At the HSE03 level, BaSrZrTiO6 in Pmmm shows a calculated E_gap of 3.58 eV.

According to HSE06@PBE, Cd2SSe in P-4m2 (biaxial ε∥ = -3%, (001) plane) has a calculated E_gap of 1.57 eV.